Task: estimate the PBEsol on HSE06 geometries result for F on O's site next to Y on Zr's site in monoclinic ZrO2 in P21/c (charge -1, spin 1/2, on the O site with 3 Zr at a mean 2.09 Å, about C1 symmetry, nucleus: O with 4 Zr at 2.14 to 2.30 Å, 2.14 Å from the atom with the most spin).
Answer: ¹⁷O hyperfine coupling (A_xx + A_yy + A_zz)/3 1.39 MHz, ¹⁷O dipolar hyperfine coupling T (A∥ = a_iso + 2T) -5.51 MHz, electric quadrupole interaction constant eQV_zz/h of O-17 0.32 MHz and Voronoi atomic spin population ρ 0.066 electrons

Task: estimate the r2SCAN on HSE06 geometries result for the Mg_Hf defect in HfO2 in #29 (charge -1, spin 1/2, about C1 symmetry, nucleus: O with 1 Mg at 2.11 Å and 2 Hf at 2.24 to 2.26 Å, with the most spin) (remark: this charge is never the stable one; the electron may be partly the host's own; in a test radical the isotropic part was over 25% off the all-electron value).
Answer: ¹⁷O hyperfine coupling (A_xx + A_yy + A_zz)/3 -93.0 MHz and ¹⁷O dipolar hyperfine coupling T (A∥ = a_iso + 2T) -116 MHz